DFT results

## Zr2TiGa2(1 0 0) surface [P4/mbm, No. 127], 7.0 Å film
PBEsol results
vacuum work function: 3.8 eV

## FePtNi [C2], (100) surface, 8.5 Å film
PBEsol results
vacuum work function: 5.1 eV

## Pt2B, slab cut parallel to the (010) plane, about 8 Å thick, with Pd for the outermost Pt
TM results
vacuum work function: 4.5 eV

## Pt3Ni2Au [P4/mmm], (110) surface, 7.7 Å film
v2-sregTM results
vacuum work function: 5.3 eV

## Hf2GaN(11-20) surface [R3m, No. 160], 6.3 Å film
HSE06 results
vacuum work function: 3.4 eV

## ordered Mg0.2Zn0.8Pt(1 1 0) surface [P4/mmm, No. 123], 8.1 Å film
PBEsol results
vacuum work function: 4.6 eV

## La6CSb2(1 1 1) surface [Fm-3m, No. 225], 11.5 Å film
HSE06 results
vacuum work function: 2.8 eV

## InSb2Te4 [R-3m], sheet, 1 layer
r2SCAN+D3(BJ) results
vacuum work function: 4.6 eV

## LaNiCuSi2(1 0 0) surface [I-4m2, No. 119], 4.1 Å film
HISS results
vacuum work function: 3.6 eV

## ytterbium trialuminide, slab cut parallel to the (311) plane, about 8 Å thick, with Ga for the outermost Al
HSE06 results
vacuum work function: 3.4 eV

## CaMgP(1 0 0) surface [I4/mmm, No. 139], 6.1 Å film
HSE06 results
vacuum work function: 3.3 eV

## RuCoNi2(10-10) surface [R-3m, No. 166], 5.9 Å film
HSE06 results
remark: doubtful
vacuum work function: 4.3 eV

## SrInP(1 0 0) surface [P4/nmm, No. 129], 8.6 Å film
HSE06 results
remark: doubtful
vacuum work function: 3.4 eV

## iridium trioxide(11-20) surface [R-3c, No. 167], 7.2 Å film
vdW-DF2 results
vacuum work function: 6.7 eV

## Hf2Ru(1 1 0) surface [P4/mmm, No. 123], 6.8 Å film
HSE06 results
vacuum work function: 4.1 eV

## CaAu2AgZn2 [P-3m1], (10-10) surface, 7.7 Å film
HSE06 results
vacuum work function: 4.3 eV

## UCoP2(1 0 0) surface [P4/nmm, No. 129], 5.5 Å film
r²SCAN results
remark: doubtful: the cell isn't fully relaxed
vacuum work function: 3.8 eV

## Y2ZrZn3(10-10) surface [P-3m1, No. 164], 12.6 Å film
AM05 results
vacuum work function: 2.3 eV

## Y3PdZn2(1 1 0) surface [P4/mmm, No. 123], 9.9 Å film
HSE06 results
vacuum work function: 3.3 eV

## TaSn3S6Se2, two-dimensional crystal
r2SCAN+SOC results
remark: doubtful
vacuum work function: 5.5 eV

## Ag6Al [R-3], (0001) surface, 7.0 Å film
r2SCAN+SOC results
vacuum work function: 4.6 eV

## MoAl4(1 0 0) surface [I4/m, No. 87], 9.8 Å film
HISS results
vacuum work function: 4.7 eV

## Ni3Cu(11-20) surface [R-3m, No. 166], 3.7 Å film
HSE06 results
remark: doubtful
vacuum work function: 4.2 eV

## Au2Cu8Ge(1 1 0) surface [C2/m, No. 12], 9.6 Å film
r2SCAN+SOC results
vacuum work function: 4.6 eV